GeSiO4 (space group P21) | DFT (PBE) | average nearest-neighbor distance at the 4-coordinate Ge site: 1.761 Å
ordered Si0.75Ge0.25O2 (space group #5), in the SnSi3O8 lattice | DFT (PBEsol) (remark: doubtful) | average nearest-neighbor distance at the 4-coordinate Ge site: 1.742 Å
ordered Ge0.125Si0.875C (space group #6) | r2SCAN meta-GGA | average nearest-neighbor distance at the 4-coordinate Ge site: 1.951 Å